We ran DD-PBE0 on r2SCAN geometries on an Mn atom inserted into amorphous Al2O3 (q = +3 e, Fermi level in mid-gap, arithmetic mean over the global-minimum sites of the cells) (remark: not checked against measurements; a learned potential made the glass; the glass settled further in some cells) and found that its solution energy (against a free Mn atom) is -2.23 eV.